Simulation summary

formula	system	method	remark	(+1/-1) charge transition level above the VBM of amorphous In3GaZn2O8 [eV]
missing O atom with N added, near the boundary of amorphous HfO2 on amorphous In3GaZn2O8	d_int = 0.1 Å (in a-HfO2, from interface #1)	HISS	one site in one model; the same calculation in HSE06 missed its lab check	2.33